{"compound": "Na3SbO4 (sodium orthoantimonate)", "space_group": "#13", "method": "r²SCAN", "specific isochoric heat capacity c_v at T = 298 K [J/g·K]": 0.626}